Simulation summary

DFT (r2SCAN) run on amorphous InGaZnO_x (In/Ga/Zn molar ratio 2/1/3), O atom (bonded to 2 In and 1 Zn; 3.99 Å from the defect) at an O vacancy (charge 0; the missing O was bonded to 3 In; nearest metals In at 1.9 Å, In at 2.0 Å, In at 2.6 Å, Ga at 2.7 Å and Ga at 3.2 Å) (remark: not checked against measurements; a learned potential made the glass; with the core hole its sign may differ) finished: initial-state O 1s core-level shift (CLS) from the mean O binding energy in the defect-free film = 0.11 eV, O 1s binding energy shift in the initial-state approximation, relative to the same atom without the defect = -0.14 eV
hybrid DFT (HSE06) run on oxygen interstitial near the heterointerface of an amorphous ZrO₂ film on amorphous SiO₂, 0.6 Å from interface 1 in a-ZrO₂, bonded to 2 O for q = +2 and to 2 Si + 1 Zr for q = -2 (remark: one site in one model; includes a wider rearrangement of the stack; the defect moves or rebonds away from this site; not converged with the cell's size; an unsure charge correction; its depth differs with its charge; this method missed its lab check) finished: thermodynamic charge-state transition energy (+1/-2) measured from the valence band top of amorphous ZrO₂ = 1.57 eV, (+1/-2) charge transition level below the CBM of amorphous ZrO₂ = 3.50 eV, thermodynamic charge-state transition energy (+1/-2) measured from the valence band top of amorphous SiO₂ = 2.33 eV, (+1/-2) charge transition level below the CBM of amorphous SiO₂ = 5.14 eV
DFT (r2SCAN) run on amorphous InGaZnO_x (In/Ga/Zn molar ratio 1/4/1), Zn atom (neighbours O at 1.96, 1.99, 2.04 and 2.04 Å; nearest metal Ga at 2.66 Å; 2.51 Å from the defect) at interstitial H (charge +1; as a hydroxyl; nearest metals Ga at 2.3 Å, Ga at 2.4 Å, Zn at 2.5 Å, Zn at 2.6 Å and Ga at 3.1 Å) (remark: not checked against measurements; a learned potential made the glass; without the cell's charged background, about 0.2 eV higher per unit of positive charge; with the core hole its sign may differ) finished: initial-state Zn 1s core-level shift (CLS) from the mean Zn binding energy in the defect-free film = 0.05 eV, Zn 1s binding energy shift in the initial-state approximation, relative to the same atom without the defect = 0.46 eV
r2SCAN ΔSCF run on monoclinic HfO2 (P21/c), Sr on Hf's site next to Ti on Hf's site, charge -2, atom: Ti with 6 O at 1.77 to 2.19 Å, part of the defect (remark: such values missed their lab check, which had only other elements) finished: Ti 2p core-level binding energy shift relative to substitutional Ti on the Hf site in charge state 0 = -0.62 eV, Ti 2p initial-state CLS vs. Ti_Hf (q = 0) = -0.87 eV, core-hole screening contribution to the Ti 2p binding-energy shift with respect to substitutional Ti_Hf with charge 0 = 0.25 eV
HSE06 (partly with r2SCAN force constants) + T-matrix run on tetragonal rutile O₂Sn, As dopant on an O site, charge state +3, As relaxed off-center, resembling an interstitial–vacancy pair (remark: not checked against measurements; the defect's scattering is probably a little low; a charged defect's resonance can depend on the cell's size) finished: lowest frequency of resonant phonon scattering, identified from phase shifts, sharp or broad = 1.9 THz
DFT (PBEsol) run on W (Im3̄m, No. 229), adsorbed N* on the (110) facet, unreconstructed vicinal (5 4 1̄) surface, steps along [11̄1], terrace width 11.6 Å, one N per 8.2 Å of step length, N at a mid-terrace site coordinated to 3 terrace W (remark: converged only to about 0.04 eV) finished: work function minus that of the bare surface = 0.05 eV
ωB97M-V/SMD//B3LYP-D4 run on Si–N bond cleavage in SiF₃-N(CH₃)₂ (a cluster model of SiCN) by HF₂⁻ in aqueous solution, explicit solvation by 3 further H2O, 1 mol dm⁻³ etchant, by an associative mechanism (remark: this method missed its lab check) finished: free energy of adduct intermediate IM3 with respect to the isolated reactants at 25 °C = -118.2 kJ mol⁻¹, G(TS4) − G(separated reactants) for Si-N cleavage at 25 °C = -59.9 kJ mol⁻¹, G_rel of the product complex (25 °C, reference: infinitely separated reactants) = -129.4 kJ mol⁻¹
HSE06 on r2SCAN geometries run on amorphous ternary oxide containing gallium and zinc in a mole ratio of 5 to 1, O atom (bonded to 3 Ga; 3.00 Å from the defect) at an O vacancy with one H 2.4 Å away (charge -1; as H on metal; the missing O was bonded to 3 Ga; the metals nearest to the vacant site are Ga at 1.5 Å, Ga at 1.7 Å, Ga at 2.1 Å, Ga at 3.1 Å and Zn at 3.4 Å) (remark: such values missed their lab check; a learned potential made the glass; metals trap two of the electrons) finished: ¹⁷O C_Q = 5.36 MHz
PBE0-D3(BJ)/SMD//B3LYP-D4 with no outer waters run on aqueous conversion of [WO(C4H4O6)(OH)(H2O)] (distorted square pyramidal, doublet, ligand bound by 1 alcohol O and 1 carboxyl O, protonated at alcohol O and carboxyl O) to [WO(C4H5O6)(OH)2(H2O)2] (octahedral, doublet, ligand bound by 1 carboxyl O, protonated at alcohol O ×2 and carboxyl O), balanced by liquid water; ligand, in any protonation state: L-tartrate (remark: not checked against measurements) finished: standard Gibbs energy change (ΔG°, 25 °C) = 11.8 kJ mol⁻¹
LAK on r2SCAN geometries run on amorphous ternary oxide containing indium and zinc in a mole ratio of 2 to 1, O atom (neighbours Zn at 1.90 Å (which has 4 O), Zn at 1.93 Å (4 O), Zn at 1.97 Å (3 O), Zn at 1.98 Å (4 O); 2.95 Å from the defect) at interstitial H (charge -1; as H on metal; nearest metals Zn at 1.6 Å, Zn at 1.8 Å, Zn at 2.9 Å, In at 2.9 Å and In at 3.1 Å) (remark: such values missed their lab check; a learned potential made the glass; usually not the lowest form at this charge) finished: ¹⁷O C_Q = 1.03 MHz, η (EFG) = 0.62
r2SCAN-D4//ωB97X-D3(BJ) run on gas-phase dissociation Co(C2Me2)(CO)2(NO) → Co(CO)2(NO) + MeC≡CMe, C2Me2: 2-butyne (remark: not checked against measurements) finished: bond dissociation energy (BDE) at 0 K = 1.26 eV
ωB97M-V//ωB97X-D3(BJ) run on gas-phase silylation Rh(hfac)(CO)2 + SiH2Cl2 → Rh(SiHCl2)(CO)2 + Hhfac, Hhfac: hexafluoroacetylacetone (enol), hfac: hexafluoroacetylacetonate (remark: not checked against measurements) finished: H(TS) − ΣH(isolated starting reactants) at 298 K for step 2 of 2 on the singlet path = 89.6 kJ mol⁻¹
rev-vdW-DF2 run on bare Ta(110) surface, ordered monolayer of the thiol C6H6S (R-SH → RS* + ½ H2, R = phenyl), 3.72 molecules/nm², 2 per cell (remark: a ring has leant over, and binds through its carbons; a packing with broken molecules is lower, so the layer may not last) finished: average number of bonds between adsorbate and surface, N_b = 9 per molecule
ωB97M-V/SMD//B3LYP-D4 run on aqueous oxidation of the Si-H bond of SiH(GeH₃)₂-H (a SiGe cluster model) by H₂O₂ with F⁻, nonconcerted oxidation, 3 additional explicit H₂O, 1 M preformed etchant complex (remark: this method missed its lab check; the change with temperature is unreliable) finished: activation free energy at 80 °C (largest rise from the reactants or any earlier minimum) = 141.4 kJ mol⁻¹, log10(k_Eyring/s⁻¹) per bond at 80 °C with 1 mol/L pre-associated etchant = -8.0
r2SCAN+rVV10//rev-vdW-DF2 run on the reaction Ir(C2H4)2(Cp)* → Ir(C2H4)(Cp)* + C2H4* on Ir(111) precovered with 1.9 (Cp) per nm², 1.61 nm² cell (remark: the same calculation in rev-vdW-DF2 missed its lab check on clean surfaces' barriers; the layer has a lower arrangement that the search missed; the barrier may be too high, as the path starts above the reactants' lowest state) finished: activation energy from the adsorbed reactant = 1.41 eV, transition-state energy relative to the gas-phase reactant = 0.18 eV
DFT (r2SCAN) run on AsGa (F4̄3m, No. 216), O on As's site at the Ga core of the perfect 60° dislocation, Burgers vector 1/2⟨110⟩, line along ⟨110⟩, glide plane (111), core structure: glide set, with a 5/7 ring and a single period, one defect per 16.0 Å of line finished: shortest interatomic distance to O at the core in charge state -1 = 1.90 Å, Loewdin partial charge of the oxygen atom at the dislocation core, for overall defect charge -1 = -0.69 e, distance of the lowest-energy site from the dislocation core centre, charge state -1 = 3.1 Å, excess Voronoi volume of its most stable site in the clean dislocation core, for charge state -1 = -5.9 %
r2SCAN with HSE06 band edges run on O₃W (P2₁/c, No. 14), Au dopant on a W site finished: ZPL position for electron capture by a center of charge 0 = 1.68 eV, Franck–Condon relaxation energy on electron trapping by the 0 charge state = 1.66 eV
LAK on r2SCAN geometries run on amorphous InGaZnO_x (In/Ga/Zn molar ratio 5/1/3), In atom (bonded to 5 O; 3.61 Å from the defect) at an O vacancy (charge +2; the missing O was bonded to 2 In and 2 Zn; nearest metals In at 2.1 Å, Zn at 2.2 Å, In at 2.6 Å, Zn at 2.8 Å and In at 3.4 Å) (remark: such values missed their lab check, which had only other elements; a learned potential made the glass) finished: quadrupole coupling constant C_Q of ¹¹⁵In = 122 MHz
hybrid DFT (HSE06) run on m-O₂Zr, Mg–Ti complex (Mg(Zr)–Ti(Zr)), charge -1, spin 1/2, about C1 symmetry, nucleus: O with 3 Zr at 2.03 to 2.18 Å, 2.93 Å from the atom with the most spin (remark: this charge is never the stable one) finished: smallest-magnitude principal value of the ¹⁷O hyperfine tensor = 0.28 MHz, intermediate-magnitude principal value of the ¹⁷O hyperfine tensor = 0.61 MHz, largest-magnitude principal value of the ¹⁷O hyperfine tensor = -11.7 MHz, core correction A_1c to the ¹⁷O Fermi-contact hyperfine coupling = 3.30 MHz
r2SCAN on HSE06 geometries run on hexagonal La2O3 (P-3m1), Sb on La's site, charge -1, spin 1/2, about Cs symmetry, nucleus: La with 7 O at 2.34 to 2.77 Å, 4.03 Å from the atom with the most spin, mean of 2 alike (remark: this charge is never the stable one) finished: N↑ − N↓ in the atom's Voronoi cell = 0.009 electrons
r2SCAN+rVV10 run on bare Ag(111), band of the antisymmetric C-H stretch of CH3 bonded to N (4 modes per cell) at the reacting site after the step SiMe3(NMe2) → SiMe3* + NMe2*, 1.2 nm² cell (remark: such values missed their lab check in r2SCAN+rVV10; the product may have lower forms) finished: ν̃_harm of the band's lowest-wavenumber component = 2951 cm^-1, ω_harm (highest mode of the band) = 2973 cm^-1
r2SCAN+rVV10 run on amorphous Zr₂Al₂O₇ network, one Kr atom, TS geometry at one supercell's bottleneck, centred 1.89 Å from the nearest atom of the empty host, with a closest Kr–O contact of 2.47 Å (remark: a learned potential made the glass; bonds of the glass change; a lower path may be missing) finished: ω_harm of the guest (highest mode, fixed host) = 200 cm^-1, 2nd highest guest harmonic frequency in the frozen-host approximation = 180 cm^-1
LAK on r2SCAN geometries run on amorphous ternary oxide containing indium and gallium in a mole ratio of 1 to 1, In atom (bonded to 4 O; to 5 O without the defect; 2.15 Å from the defect) at an O vacancy with one H 3.0 Å away (charge +1; as H on metal; the missing O was bonded to 2 In and 2 Ga; the metals nearest to the vacant site are In at 2.2 Å, Ga at 2.4 Å, Ga at 2.4 Å, In at 2.8 Å and Ga at 3.4 Å) (remark: such values missed their lab check, which had only other elements; a learned potential made the glass) finished: quadrupole coupling constant C_Q of ¹¹⁵In = -137 MHz
ωB97M-V/C-PCM//B3LYP-D4 run on aqueous oxidation of the Ge-Ge bond of Ge(OH)2-Ge on an edge of a ten-atom cage cut from germanium and capped with H, as on a (100) face (a cluster model of germanium) by HO2⁻, microsolvated by 3 additional H2O, c(etchant) = 1 mol/L, oxidation in multiple steps (remark: this method missed its lab check) finished: relative Gibbs energy of the pre-reactive complex (25 °C, separated reactants as zero) = 2.7 kJ mol⁻¹, activation free energy from the separated reactants to the first transition state (Ge–O bond formation) at 25 °C = 27.7 kJ mol⁻¹, ΔG(separated reactants → intermediate adduct) at 25 °C = -5.9 kJ mol⁻¹, Gibbs energy at 25 °C of the second activated complex (formation of Ge–O, scission of Ge–Ge and O–O, transfer of hydrogen) taking the separated reactants as zero = 56.6 kJ mol⁻¹, G_rel of the product complex (25 °C, reference: infinitely separated reactants) = -347.9 kJ mol⁻¹